Computed values

formula & space group & theory & result \\
\hline
triclinic TiZnNa$_2$O$_4$ & P1, no. 1 & DD-r²SCANH with spin-orbit coupling & excess of the least direct gap over the band gap by DD-r2SCANH 0.21 eV \\
LiCdFeF6 & P-31c & r²SCAN+U & largest atomic moment 4.09 μB; magnetisation 0.00 T; lead of parallel spins over the best other order -1.3 meV per magnetic atom \\